Simulation summary

tetragonal Hf₂Ti₃CN₄ (I4mm, #107), phosphorus incorporated on the nitrogen sublattice (P_{N}) (site 2 of 4), 1 out of 20
functional: OFR2
remark: doubtful: it includes the strain energy of another functional's geometry
substitution energy: 4.64 eV

trigonal PtPdTe₃Se (P3m1, #156), free-standing 2D crystal, 3L
functional: r²SCAN+D3(BJ)
mean distance to the nearest neighbour: 2.654 Å
height between the outermost atoms: 28.23 Å
mean spacing of the layers: 10.16 Å

Nb2MnPd9 (P4/mmm), neutral Nb-on-Pd antisite (site 4 of 4), 24-atom cell, from the pure elements
functional: r2SCAN
defect formation energy: 1.21 eV

NiNb2S6 (C2/m)
functional: rVV10
volume: 19.5 Å³ per atom

monoclinic intermetallic In₆Ga (C2/m, #12), silicon incorporated on the indium sublattice (Si_{In}) (next to 2 Ga and 10 In), 1 out of 24
functional: PBEsol
remark: doubtful
density of states within about 0.4 eV of the Fermi level: 0.419 states/eV per atom

Mg2CdZn2O5 (I-4m2), La substituting for Mg, 1 in 10
functional: PBEsol
substitution energy: -0.91 eV

Y5InAl4 (P4/mmm), (110) surface, 7.6 Å film
functional: LDA
remark: doubtful: it includes the strain energy of another functional's geometry
surface energy: 1.36 J/m²

scheelite-type CaMoO4 (I41/a), Cr substituting for Ca, 1 in 4
functional: HSE06
substitution energy: 4.26 eV

orthorhombic intermetallic Li₂Tl (Cmcm, #63), silver incorporated on the thallium sublattice (Ag_{Tl}), 1 out of 12
functional: LDA
density of states within about 0.4 eV of the Fermi level: 0.302 states/eV per atom

tetragonal strontium chromium nickel phosphide SrCrNiP₂ (I-4m2, #119), titanium incorporated on the chromium sublattice (Ti_{Cr}), 1 out of 5
functional: r2SCAN
substitution energy: -2.84 eV

CaO2 (C2/c), (010) surface, 5.3 Å film
functional: HISS
ionization potential: 4.42 eV

triclinic barium lanthanum ruthenium oxide Ba₂LaRuO₆ (P-1, #2), neutral oxygen vacancy (V_{O}) (site 3 of 3), 30 atoms/cell
functional: PBEsol
remark: not the ground state
calculated gap between filled and empty levels: 0.000 eV